{"compound": "HgGa₂Si₆Se₂", "space_group": "#166", "method": "DFT-HSE06", "limited density-of-states mass md for electrons with the HSE06 hybrid functional [m0]": 1.73}